Relaxed structures from a DFT study of Mo(C6H6)2 adsorbed on bare Mo(110)

They can include metastable forms and reference structures, such as a clean host or a free molecule. Learned potentials proposed many of the starting structures, and made any amorphous part.

A slab (C12H12Mo65), relaxed in r2SCAN+rVV10 with the first 32 atoms held:
89
Lattice="10.8912 0 0 -3.6304 10.2683 0 0 0 28" pbc="T T F"
Mo 0.908 1.284 5
Mo 3.63 1.284 5
Mo 6.353 1.284 5
Mo 9.076 1.284 5
Mo 0 3.851 5
Mo 2.723 3.851 5
Mo 5.446 3.851 5
Mo 8.168 3.851 5
Mo -0.908 6.418 5
Mo 1.815 6.418 5
Mo 4.538 6.418 5
Mo 7.261 6.418 5
Mo -1.815 8.985 5
Mo 0.908 8.985 5
Mo 3.63 8.985 5
Mo 6.353 8.985 5
Mo 0 0 7.223
Mo 2.723 0 7.223
Mo 5.446 0 7.223
Mo 8.168 0 7.223
Mo -0.908 2.567 7.223
Mo 1.815 2.567 7.223
Mo 4.538 2.567 7.223
Mo 7.261 2.567 7.223
Mo -1.815 5.134 7.223
Mo 0.908 5.134 7.223
Mo 3.63 5.134 7.223
Mo 6.353 5.134 7.223
Mo -2.723 7.701 7.223
Mo 0 7.701 7.223
Mo 2.723 7.701 7.223
Mo 5.446 7.701 7.223
Mo 3.637 1.253 9.442
Mo 6.361 1.298 9.439
Mo -0.011 3.831 9.405
Mo 2.712 3.861 9.445
Mo 5.459 3.863 9.416
Mo -0.909 6.381 9.441
Mo 4.515 6.427 9.445
Mo 0.928 1.267 9.459
Mo 9.08 1.28 9.463
Mo 8.171 3.846 9.457
Mo 1.808 6.434 9.455
Mo 7.254 6.423 9.451
Mo -1.806 8.965 9.462
Mo 0.907 8.985 9.524
Mo 3.615 9.01 9.465
Mo 6.353 8.984 9.451
Mo 4.557 2.614 11.55
Mo 6.332 5.175 11.546
Mo 8.225 0.004 11.586
Mo 9.985 2.55 11.579
Mo 1.753 2.57 11.56
Mo 7.269 2.565 11.625
Mo 3.634 5.14 11.575
Mo 9.053 5.096 11.554
Mo -0.127 7.632 11.65
Mo 5.452 7.719 11.576
Mo 8.141 7.712 11.596
Mo -3.617 10.252 11.596
Mo 0.893 5.117 11.671
Mo 2.737 7.703 11.723
Mo 2.765 0.031 11.792
Mo 5.559 0.069 11.767
C 3.055 1.836 13.436
C 5.537 1.896 13.494
C 2.332 5.964 13.495
C 4.277 2.676 13.617
Mo 0.882 8.83 13.633
H 2.129 2.411 13.694
H 6.451 2.477 13.763
H 3.11 5.238 13.805
C 0.944 5.535 13.779
C 2.635 7.348 14.036
H 3.689 7.65 13.987
C 3.061 0.52 14.163
C 5.511 0.592 14.234
C 0.084 6.681 14.236
H 4.247 3.499 14.326
H -0.978 6.459 14.297
H 0.846 4.628 14.382
H 2.123 0.258 14.643
H 6.432 0.383 14.773
C 4.273 0.239 14.9
C 1.979 7.739 15.269
C 0.622 7.414 15.369
H 0.625 10.228 15.948
H 2.505 8.303 16.03
H 0.02 7.708 16.223

A slab (C12H12Mo65), relaxed in rev-vdW-DF2 with the first 32 atoms held:
89
Lattice="10.9054 0 0 -3.6351 10.2817 0 0 0 28.0364" pbc="T T F"
Mo 0.909 1.286 5.007
Mo 3.635 1.286 5.007
Mo 6.361 1.286 5.007
Mo 9.088 1.286 5.007
Mo 0 3.856 5.007
Mo 2.727 3.856 5.007
Mo 5.453 3.856 5.007
Mo 8.179 3.856 5.007
Mo -0.909 6.426 5.007
Mo 1.817 6.426 5.007
Mo 4.544 6.426 5.007
Mo 7.27 6.426 5.007
Mo -1.817 8.997 5.007
Mo 0.909 8.997 5.007
Mo 3.635 8.997 5.007
Mo 6.361 8.997 5.007
Mo 0 0 7.232
Mo 2.727 0 7.232
Mo 5.453 0 7.232
Mo 8.179 0 7.232
Mo -0.909 2.57 7.232
Mo 1.817 2.57 7.232
Mo 4.544 2.57 7.232
Mo 7.27 2.57 7.232
Mo -1.817 5.141 7.232
Mo 0.909 5.141 7.232
Mo 3.635 5.141 7.232
Mo 6.361 5.141 7.232
Mo -2.727 7.711 7.232
Mo 0 7.711 7.232
Mo 2.727 7.711 7.232
Mo 5.453 7.711 7.232
Mo 6.369 1.299 9.449
Mo -0.008 3.837 9.418
Mo 5.466 3.869 9.427
Mo -0.909 6.389 9.45
Mo 0.93 1.267 9.471
Mo 3.642 1.254 9.453
Mo 9.093 1.284 9.474
Mo 2.717 3.865 9.456
Mo 8.181 3.85 9.468
Mo 1.811 6.443 9.463
Mo 4.521 6.437 9.456
Mo 7.265 6.432 9.462
Mo -1.807 8.978 9.475
Mo 0.909 8.997 9.54
Mo 3.619 9.021 9.477
Mo 6.362 8.996 9.462
Mo 8.236 0.006 11.602
Mo 1.757 2.572 11.577
Mo 4.564 2.616 11.56
Mo 7.282 2.568 11.639
Mo 9.999 2.554 11.597
Mo 3.639 5.149 11.586
Mo 9.062 5.1 11.569
Mo 6.34 5.181 11.561
Mo 5.457 7.731 11.591
Mo 8.151 7.721 11.612
Mo -3.618 10.265 11.611
Mo 0.897 5.13 11.677
Mo -0.128 7.633 11.661
Mo 2.733 7.712 11.732
Mo 2.776 0.033 11.808
Mo 5.569 0.075 11.78
C 3.058 1.832 13.459
C 5.546 1.898 13.511
C 2.334 5.965 13.519
C 4.281 2.674 13.638
Mo 0.885 8.836 13.646
H 2.123 2.406 13.721
H 6.466 2.485 13.782
H 3.117 5.232 13.829
C 0.943 5.538 13.8
H 3.702 7.654 14.009
C 2.64 7.352 14.055
C 3.07 0.511 14.185
C 5.527 0.584 14.244
H 4.252 3.514 14.342
H -0.992 6.459 14.317
C 0.079 6.681 14.261
H 0.834 4.615 14.392
H 2.127 0.242 14.671
H 6.459 0.375 14.781
C 4.288 0.233 14.923
C 1.979 7.752 15.289
C 0.616 7.426 15.391
H 0.64 10.247 15.983
H 2.511 8.32 16.056
H 0.008 7.727 16.249

A slab (C12H12Mo65), relaxed in vdW-DF2 with the first 32 atoms held:
89
Lattice="11.1831 0 0 -3.7277 10.5435 0 0 0 28.7504" pbc="T T F"
Mo 0.932 1.318 5.134
Mo 3.727 1.318 5.134
Mo 6.523 1.318 5.134
Mo 9.319 1.318 5.134
Mo 0 3.954 5.134
Mo 2.796 3.954 5.134
Mo 5.592 3.954 5.134
Mo 8.387 3.954 5.134
Mo -0.932 6.59 5.134
Mo 1.864 6.59 5.134
Mo 4.66 6.59 5.134
Mo 7.456 6.59 5.134
Mo -1.864 9.226 5.134
Mo 0.932 9.226 5.134
Mo 3.727 9.226 5.134
Mo 6.523 9.226 5.134
Mo 0 0 7.417
Mo 2.796 0 7.417
Mo 5.592 0 7.417
Mo 8.387 0 7.417
Mo -0.932 2.636 7.417
Mo 1.864 2.636 7.417
Mo 4.66 2.636 7.417
Mo 7.456 2.636 7.417
Mo -1.864 5.272 7.417
Mo 0.932 5.272 7.417
Mo 3.727 5.272 7.417
Mo 6.523 5.272 7.417
Mo -2.796 7.907 7.417
Mo 0 7.907 7.417
Mo 2.796 7.907 7.417
Mo 5.592 7.907 7.417
Mo 0.943 1.311 9.704
Mo 3.741 1.315 9.723
Mo 6.526 1.341 9.677
Mo 9.322 1.316 9.708
Mo 5.592 3.948 9.697
Mo -0.001 3.959 9.697
Mo 2.795 3.954 9.724
Mo 8.387 3.953 9.714
Mo -0.936 6.566 9.677
Mo 1.85 6.592 9.723
Mo 4.647 6.596 9.704
Mo 7.451 6.591 9.708
Mo -1.856 9.214 9.71
Mo 0.931 9.225 9.744
Mo 3.719 9.236 9.71
Mo 6.522 9.225 9.704
Mo 5.645 0.025 11.947
Mo 8.411 0.009 11.901
Mo 1.799 2.583 11.858
Mo 7.457 2.645 11.878
Mo 10.246 2.605 11.886
Mo 3.79 5.322 11.858
Mo 6.525 5.301 11.887
Mo 9.315 5.26 11.877
Mo -0.058 7.879 11.945
Mo 5.61 7.935 11.884
Mo 8.36 7.896 11.9
Mo 7.433 10.514 11.883
Mo 4.714 2.637 11.984
Mo 0.876 5.269 11.985
Mo 2.773 0.01 12.067
Mo 2.815 7.896 12.067
Mo 0.93 9.221 13.873
C 2.772 1.726 14.055
H 1.795 2.236 14.124
H 3.783 5.662 14.123
C 2.804 6.17 14.055
C 3.949 2.544 14.348
C 1.631 5.348 14.346
H 3.853 3.618 14.383
H 1.732 4.274 14.382
C 2.74 0.364 14.629
C 2.831 7.532 14.631
H -1.963 10.45 14.747
H 3.806 7.99 14.754
C 5.068 1.975 14.982
C 0.508 5.912 14.978
H -0.371 5.301 15.147
H 5.949 2.581 15.154
C 4.981 0.698 15.596
C 0.59 7.187 15.594
C 1.816 7.902 15.582
C 0.024 10.531 15.58
H 5.779 0.391 16.26
H -0.212 7.492 16.255
H 2.048 8.613 16.365
H -0.211 9.817 16.36
